Computed values

AMSET (r²SCAN's bands fitted to HSE06's, with spin-orbit coupling) run on zinc-blende CdS (space group F-43m, #216) finished: AMSET-calculated mobility at 300 K for an electron concentration of 10¹⁹ cm⁻³ = 252 cm² V⁻¹ s⁻¹, 1/τ_POP (electrons, pure crystal, 300 K) = 34.5 per ps, fraction of electron scattering due to polar phonons in the pure crystal at 300 K = 92 %
PBEsol with the coupling to phonons run on BeIr₂YSi (space group I4mm, #107) finished: Sommerfeld coefficient = 6.89 mJ/(mol K²)
r²SCAN+rVV10 run on Bi₂Au₃K₃ (space group R-3m, #166) finished: formation energy = -0.41 eV atom⁻¹
RPBE against the same mixture run on Al₂LuSi₂ (space group P-3m1, #164), compare: mixture finished: ΔE_RPBE vs. competing-phase mixture = 27 meV/atom
r²SCAN with the coupling to phonons run on Al₂GaY₅Si₇ (space group P-6m2, #187) finished: γ (r2SCAN) = 26.18 mJ/(mol K²)
r²SCAN run on L12 PtFe₃ finished: theoretical density = 11.46 g/cc, decomposition energy (negative if stable) = 52 meV/atom, atomisation energy per atom = 5.07 eV atom⁻¹, electronic DOS g(E_F) = 0.93 per eV per atom
HSE06 run on PbSr₃O₄ (space group Fmm2, #42) finished: theoretical direct band gap = 3.45 eV
r²SCAN+rVV10 run on Rb2KAs (space group Fm-3m) finished: magnetization M = 0.00 Bohr magnetons per atom